Simulation summary

When tetragonal AuPd2Sn (space group P4/mmm) is calculated with DFT (r2SCAN), the density of states within about 0.4 eV of the Fermi energy is 0.491 states/eV per atom.